Simulation summary

PBE run on ordered Cd₀.₅Hg₀.₅S [Pca2₁], (100) surface, t_film = 10.8 Å (remark: doubtful: it includes the strain energy of another functional's geometry) finished: surface energy per unit area = 0.2 J/m^2